DFT results

formula; space group; method; result
Ag2MnGeTe4; Pmn2_1; r2SCAN+rVV10 shifted to the HSE06 gap; "refractive index for 589 nm light polarised parallel to the a-axis 3.24; RI at 589 nm (along b) 3.24; refractive index at 589 nm for light polarized along c 3.53"
SbPOF8; P2_1/c; r2SCAN+rVV10; "O 2p orbital occupancy per atom 5.0; O 2p-band center vs. VBM (occupied states) -2.33 eV; F 2p orbital occupancy per atom 5.5; F 2p-band center vs. VBM (occupied states) -2.29 eV"
Ba6Ag5Bi; Immm; r²SCAN; heat of formation -0.4 eV/atom
La3Ni3Sb4; I-43d; r²SCAN; "ε_2 at 3 eV excluding the intraband (Drude) term 13; ε_2 at 5 eV excluding the intraband (Drude) term 11"
Ti2IrPdAl2; P-6m2; r²SCAN; "V_zz(Ti) -1.41 ×10²¹ V/m²; EFG asymmetry parameter η at the Ti site 0.00; magnitude of the Ti quadrupole coupling constant 8.44 MHz; highest NQR transition frequency for Ti 1.81 MHz; V_zz(Pd) 8.72 ×10²¹ V/m²; EFG asymmetry parameter η at the Pd site 0.00"
C18H10Ca2CuO14; P-1; r2SCAN+rVV10; heat of formation -0.9 eV/atom
ScPd4Sn; C2/m; r²SCAN; "reflectance at 450 nm 46 %; reflectance at 550 nm 45 %; reflectance at 633 nm 48 %; reflectance at 650 nm 49 %"
Au4In; Imma; r²SCAN; "closest Au–Au contact distance 2.78 angstrom; NN Au–In separation 2.85 angstrom"